Simulation summary

Q: What does r2SCAN+rVV10 give for Na2Ba2UO2S4 (P-1) (remark: without LO-TO splitting)?
A: The top zone-centre optical mode is 683 cm⁻¹.